Computed values

At the r²SCAN+D3(BJ) level, monoclinic ordered GeS₁.₅Se₀.₅ in Cm shows a unit-cell parameter a of 10.77 Å, a cell length b of 5.921 Å, a lattice constant c of 6.032 Å and a ∠(a, c) of the conventional cell of 123.2 deg. At the r²SCAN+SOC level, orthorhombic Ag3 Cd4 Mg2 Y3 in Imm2 shows a density of states within about 0.4 eV of the Fermi energy of 0.399 states/eV per atom. At the DFT-LDA level, monoclinic Ag1 Te2 Tl3 in P2₁/c shows a theoretical largest energy gap near the Fermi level of 0.488 eV and a theoretical highest occupied to lowest unoccupied eigenvalue gap of 0.488 eV. At the vdW-DF2 level, indium substituting for tin in tetragonal Br1 Cl3 Cs2 Sn1 in I4mm (1 of 5 replaced) shows a theoretical largest energy gap near the Fermi level of 1.092 eV and a theoretical highest occupied to lowest unoccupied eigenvalue gap of 0.000 eV. According to DFT-LDA, HfS2Cl2 in C2/m has a hole effective mass m_h* harmonically averaged over directions of 2.569 m0. According to r²SCAN, orthorhombic In2 Pd6 Sc3 Y1 in Immm has an E_f of -0.87 eV/atom. At the GGA-PBEsol level, Ti2Ta3NbMo10 in Pmmm shows a V/N of 15.8 A^3/atom. According to r²SCAN+rVV10, Mn2ClI5 in Amm2 has a unit-cell parameter a of 6.563 Å, a cell length b of 11.97 Å, a lattice constant c of 6.749 Å, a volumetric mass density of 4.883 g/cm^3, a ⟨d_NN⟩ of 2.644 Å and an average bond length from Cl to its 2 closest atoms of 2.412 Å. At the PET-OMat-S (machine-learned potential) level, monoclinic Co1 Pd2 in C2/m shows a V/N of 14.0 A^3/atom. According to GGA-PBEsol, PbHg3Se4 in I-42m has a volumetric mass density of 7.464 g/cm^3, a ⟨d_NN⟩ of 2.700 Å, a unit-cell parameter a of 6.315 Å and an average bond length from Hg to its 4 closest atoms of 2.673 Å. At the r²SCAN level, monoclinic ordered CdPbP₁.₅Sb₀.₅ in C2 shows a V/N of 29.2 A^3/atom. At the GGA-PBEsol level, Fe5Ga in C2/m shows a V/N of 11.3 A^3/atom.